formula & symmetry & system & method & E_form of a 5 nm particle from MLFF-relaxed slabs not re-relaxed in DFT [eV per atom] \\
\hline
rhombohedral thulium scandium sulfide (TmScS₃) & R3̄ & - & r2SCAN, with faces that a learned potential relaxed and DFT didn't & -2.133 \\
tetragonal europium osmium phosphide (EuOs₂P₂) & I4/mmm & face: (0 0 1) & r2SCAN, with faces that a learned potential relaxed and DFT didn't & -0.564 \\
hexagonal lanthanum nickel iodide (La₂Ni₂I) & P6̄m2 & face: (0 0 1) & r2SCAN, with faces that a learned potential relaxed and DFT didn't & -0.596 \\
tetragonal scandium niobium oxide (ScNbO₄) & I4₁md & - & r2SCAN, with faces that a learned potential relaxed and DFT didn't & -3.201 \\